Ca3Cd2Al (P4/mmm)
functional: HSE06 hybrid DFT
density of electronic states g(E) within roughly 0.4 eV on either side of the Fermi level: 0.475 states/eV per atom
highest Gamma-point phonon wavenumber of the calculated cell: 209.9 cm^-1

Cu10SnGe (C2/m), at 6 GPa
functional: r²SCAN+D3(BJ)-ATM
density of electronic states g(E) within roughly 0.4 eV on either side of the Fermi level: 0.267 states/eV per atom

Sc2Co3Ir3B4 (Cmmm)
functional: GAM
density of electronic states g(E) within roughly 0.4 eV on either side of the Fermi level: 0.540 states/eV per atom
highest Gamma-point phonon wavenumber of the calculated cell: 848.2 cm^-1

W3SnSe4Te4 (Pmm2)
functional: DFT (PBEsol)
density of electronic states g(E) within roughly 0.4 eV on either side of the Fermi level: 0.294 states/eV per atom

Sc3SiTe2 (C2/m)
functional: mBEEF
density of electronic states g(E) within roughly 0.4 eV on either side of the Fermi level: 0.410 states/eV per atom

TiNbCu4 (Immm)
functional: r2SCAN meta-GGA
density of electronic states g(E) within roughly 0.4 eV on either side of the Fermi level: 0.448 states/eV per atom

YZr3Al8 (P3m1)
functional: N12
density of electronic states g(E) within roughly 0.4 eV on either side of the Fermi level: 0.431 states/eV per atom

La6AsP3Se2 (C2), (100)-plane biaxial strain: +1.6%
functional: DFT (PBEsol)
density of electronic states g(E) within roughly 0.4 eV on either side of the Fermi level: 0.347 states/eV per atom
ΔE vs. the undeformed cell: 4.965 meV atom⁻¹
mean biaxial stress (tension positive): 1.805 GPa

ZrCu3NiGa (R3m)
functional: DFT-LDA
density of electronic states g(E) within roughly 0.4 eV on either side of the Fermi level: 0.376 states/eV per atom

Co6CuRuAl4 (I4mm)
functional: PBEsol+SOC
density of electronic states g(E) within roughly 0.4 eV on either side of the Fermi level: 0.982 states/eV per atom
max. atomic spin moment ms: 1.294 μ_B
max. abs. orbital moment on a single atom: 0.045 μ_B

LaYNi2 (Pm)
functional: WC
density of electronic states g(E) within roughly 0.4 eV on either side of the Fermi level: 0.788 states/eV per atom

Lu2SbTe (C2/m)
functional: HISS
density of electronic states g(E) within roughly 0.4 eV on either side of the Fermi level: 0.327 states/eV per atom

ZrTi2N3 (P-6m2)
functional: r2SCAN meta-GGA
density of electronic states g(E) within roughly 0.4 eV on either side of the Fermi level: 0.339 states/eV per atom

SrAg4Zn (P-6m2)
functional: optB88-vdW
remark: doubtful
density of electronic states g(E) within roughly 0.4 eV on either side of the Fermi level: 0.379 states/eV per atom

TiW5Al2C4 (P3m1)
functional: r²SCAN+rVV10
density of electronic states g(E) within roughly 0.4 eV on either side of the Fermi level: 0.575 states/eV per atom

AlB2-type HfB2 (P6/mmm)
functional: HSE06 hybrid DFT
density of electronic states g(E) within roughly 0.4 eV on either side of the Fermi level: 0.084 states/eV per atom

V6Mo3MnCr2 (Cmmm), uniaxial strain ∥ [010]: +2.4%, transverse dimensions constant
functional: r2SCAN meta-GGA
density of electronic states g(E) within roughly 0.4 eV on either side of the Fermi level: 0.794 states/eV per atom
ΔE vs. the undeformed cell: 7.144 meV atom⁻¹
axial stress under uniaxial loading (tensile positive): 7.109 GPa

Hf4GaSi (I422)
functional: HSE06 hybrid DFT
density of electronic states g(E) within roughly 0.4 eV on either side of the Fermi level: 0.532 states/eV per atom

Ga6AsP2Sb3 (C2/m)
functional: DFT (PBEsol)
density of electronic states g(E) within roughly 0.4 eV on either side of the Fermi level: 0.420 states/eV per atom

PdC2 (Pa-3), at the lattice parameters of PdN2
functional: DFT-LDA
density of electronic states g(E) within roughly 0.4 eV on either side of the Fermi level: 0.297 states/eV per atom

Ni5PtB6 (Cm)
functional: DFT (PBEsol)
density of electronic states g(E) within roughly 0.4 eV on either side of the Fermi level: 0.312 states/eV per atom
Voigt–Reuss–Hill shear modulus: 78.40 GPa
aggregate Young's modulus Y (VRH): 209.2 GPa
highest Gamma-point phonon wavenumber of the calculated cell: 785.9 cm^-1
E_mix (ref. PtB and NiB, both R-3m): -5.900 meV atom⁻¹
ν (Hill average): 0.334

Zr2CO (P4mm)
functional: DFT-LDA
density of electronic states g(E) within roughly 0.4 eV on either side of the Fermi level: 0.317 states/eV per atom

Zr8Pt2CuNi (I4/mmm)
functional: HSE06 hybrid DFT
density of electronic states g(E) within roughly 0.4 eV on either side of the Fermi level: 0.537 states/eV per atom
E_mix (ref. Zr4PtCu and Zr4PtNi, both P4/mmm): 8.253 meV atom⁻¹

Fe3GaSi2 (P6/mmm)
functional: DFT-LDA
density of electronic states g(E) within roughly 0.4 eV on either side of the Fermi level: 0.612 states/eV per atom
max. atomic spin moment ms: 1.442 μ_B

CaMgSc4In6 (C2/m)
functional: DFT-LDA
density of electronic states g(E) within roughly 0.4 eV on either side of the Fermi level: 0.724 states/eV per atom

V2Ag5Au3 (Amm2)
functional: DFT (PBEsol)
remark: doubtful: the cells may be in different spin or electronic states, so their differences needn't come from the stated change
density of electronic states g(E) within roughly 0.4 eV on either side of the Fermi level: 0.681 states/eV per atom
highest Gamma-point phonon wavenumber of the calculated cell: 233.5 cm^-1

Co3Ga (I4/mmm)
functional: HSE06 hybrid DFT
density of electronic states g(E) within roughly 0.4 eV on either side of the Fermi level: 0.403 states/eV per atom
degree of spin polarisation around EF: -39.44 %
max. atomic spin moment ms: 2.205 μ_B

ZrNb2TaS8 (P3m1)
functional: vdW-DF-cx
density of electronic states g(E) within roughly 0.4 eV on either side of the Fermi level: 0.585 states/eV per atom

Ru5PtAl6 (C2/m)
functional: r2SCAN meta-GGA
density of electronic states g(E) within roughly 0.4 eV on either side of the Fermi level: 0.602 states/eV per atom
highest Gamma-point phonon wavenumber of the calculated cell: 356.2 cm^-1
E_mix (ref. RuAl and PtAl, both Pm-3m): -76.61 meV atom⁻¹

CuNi5B6 (Cm)
functional: DFT-LDA
density of electronic states g(E) within roughly 0.4 eV on either side of the Fermi level: 0.267 states/eV per atom

RuSi (R-3m)
functional: r2SCAN meta-GGA
density of electronic states g(E) within roughly 0.4 eV on either side of the Fermi level: 0.137 states/eV per atom
Voigt–Reuss–Hill shear modulus: 120.6 GPa
aggregate Young's modulus Y (VRH): 316.5 GPa
C11: 435.6 GPa
C12: 189.1 GPa
C13: 223.8 GPa

La4SeO (Cm)
functional: HSE03
density of electronic states g(E) within roughly 0.4 eV on either side of the Fermi level: 0.914 states/eV per atom